Calculated properties

Crystal  Space group  System  Method  Remark  Result
La6GeTe5  C2/m  Se-for-Te substitution (SeTe) (site 3 of 3), 1 in every 15 substituted  DFT-r2SCAN  -  density of states within about 0.4 eV of the Fermi level 0.546 states/eV per atom
Co4NiVS8  R3m  -  DFT-PBEsol  -  density of states within about 0.4 eV of the Fermi level 0.516 states/eV per atom; spin polarisation near the Fermi level -5.88 %; largest spin moment on one atom 0.598 μB
Ta2CrFe3  R-3m  neutral Fe-on-Cr antisite (FeCr), calculated in a cell of 24 atoms  rMS-RPBEl  -  density of states within about 0.4 eV of the Fermi level 1.006 states/eV per atom; spin polarisation near the Fermi level 7.24 %; net spin moment of the cell 25.32 μB; largest spin moment on one atom 2.107 μB
V4PdS8  I-4m2  neutral S vacancy (Vac_S) (3-fold site), calculated in a cell of 26 atoms  DFT-r2SCAN  doubtful: the cell, or its vacuum, may be too small for this result  density of states within about 0.4 eV of the Fermi level 0.711 states/eV per atom